{"compound": "YBC", "space_group": "P-6m2, No. 187", "method": "DFT-PBEsol", "remark": "doubtful: the cell and its end members may not have kept one structure", "formation energy referenced to the P6/mmm phases of YB2 and YC2 [meV per atom]": -135.0}